We ran GGA-PBEsol on Li2TaNbO6 (C2) (uniaxial strain ∥ [001]: +1%, transverse dimensions constant) and found that its mean distance to the nearest neighbour is 1.978 Å, its shortest distance from O to its first shell of neighbours is 1.951 Å and its longest distance from O to its first shell of neighbours is 2.107 Å.